Simulation summary

We ran HSE06, as a correction to r²SCAN+rVV10 on a (100)-oriented Li$_2$GeO$_3$ surface (space group Cmc2$_1$, no. 36) and found that its ionization energy of the lowest-energy surface (HSE06) is 7.34 eV and its EA (HSE06) is 1.50 eV.
We ran HSE06, as a correction to r²SCAN+rVV10 on the (100) surface of Hg4BeSe5 (space group I-4) (remark: about 0.3 eV more on a face of like energy) and found that its ionization energy of the lowest-energy surface (HSE06) is 5.53 eV and its EA (HSE06) is 4.84 eV.
When a (010)-oriented Cu$_2$CdGeS$_4$ surface (space group Pc, no. 7) is calculated with HSE06, as a correction to r²SCAN+rVV10, the ionization energy of the lowest-energy surface (HSE06) is 5.67 eV and the EA (HSE06) is 3.97 eV.
When a (001)-oriented BiCuO$_2$ surface (space group P2$_1$/m, no. 11) is calculated with HSE06, as a correction to r²SCAN+rVV10, the ionization energy of the lowest-energy surface (HSE06) is 5.09 eV and the EA (HSE06) is 3.26 eV.
We ran HSE06, as a correction to r²SCAN on a (010)-oriented BeAl$_2$SiN$_4$ surface (space group Pc, no. 7) and found that its ionization energy of the lowest-energy surface (HSE06) is 6.73 eV and its EA (HSE06) is 0.31 eV.
When a (11$\bar{1}$)-oriented AgHg$_2$InS$_4$ surface (space group Cm, no. 8) is calculated with HSE06, as a correction to r²SCAN+rVV10, the ionization energy of the lowest-energy surface (HSE06) is 5.89 eV and the EA (HSE06) is 5.15 eV.
We ran HSE06, as a correction to r²SCAN+rVV10 on a (100)-oriented SrAs$_2$O$_4$ surface (space group C2/m, no. 12) and found that its ionization energy of the lowest-energy surface (HSE06) is 6.52 eV and its EA (HSE06) is 1.68 eV.
When a (110)-oriented wurtz-stannite AgCd$_2$GaS$_4$ surface is calculated with HSE06, as a correction to r²SCAN+rVV10, the ionization energy of the lowest-energy surface (HSE06) is 6.44 eV and the EA (HSE06) is 4.12 eV.
We ran HSE06, as a correction to r²SCAN+rVV10 on a (10$\bar{1}$4)-oriented SrZn(CO$_3$)$_2$ surface (space group R$\bar{3}$, no. 148) and found that its ionization energy of the lowest-energy surface (HSE06) is 7.30 eV and its EA (HSE06) is 1.17 eV.
We ran HSE06, as a correction to r²SCAN+rVV10 on the (010) surface of Bi4O4Se3 (space group Amm2) (remark: a learned potential puts a cut that couldn't be used 0.09 J/m² lower) and found that its ionization energy of the lowest-energy surface (HSE06) is 4.40 eV and its EA (HSE06) is 3.13 eV.
When a (100)-oriented NaTlO surface (space group C2/m, no. 12) is calculated with HSE06, as a correction to r²SCAN+rVV10, the ionization energy of the lowest-energy surface (HSE06) is 4.29 eV and the EA (HSE06) is 2.99 eV.